Simulation summary

1. diamond cubic Si (Fd3̄m), Se–vacancy pair, charge +1, spin 1/2, about Cs symmetry, nucleus: Si with 4 Si at 2.35 to 2.36 Å, 3.83 Å from the atom with the most spin, mean of 2 alike: r2SCAN on HSE06 geometries net spin on the atom (in its Voronoi cell) 0.038 electrons
2. 4H-CSi, As incorporated on the Si sublattice next to O incorporated on the C sublattice, 4H polytype, charge +2, spin 1/2, on the hexagonal site of C and the quasi-cubic site of Si, about Cs symmetry, nucleus: Si with 4 C at 1.87 to 1.89 Å, 2.98 Å from the atom with the most spin: r2SCAN on HSE06 geometries net spin on the atom (in its Voronoi cell) 0.022 electrons
3. monoclinic HfO₂, W interstitial defect, charge +3, spin 1/2, about C1 symmetry, nucleus: Hf with 7 O at 2.04 to 2.25 Å, 3.86 Å from the atom with the most spin: DD-PBE0 on HSE06 geometries net spin on the atom (in its Voronoi cell) 0.003 electrons